Simulation summary

## clean Mo(110), surface Mo atom (bonded to 10 Mo, and to O of the adsorbate; 0.1 Å above the adsorbate-free surface's top heavy atom; one of 2 alike) beside intact adsorbed tricarbonyl(2,3-dimethylbutadiene)ruthenium, surface coverage 0.89 nm⁻²
RPBE ΔSCF on r²SCAN+rVV10 geometries results
remark: its lab check passed, but had no case like this; at best metastable, as a reacted form is lower
core-level Mo 3d5/2 binding energy (from the Fermi level, calibrated to one measured line): 227.83 eV
core-level Mo 3d5/2 binding-energy shift (relative to the substrate's own line): -0.06 eV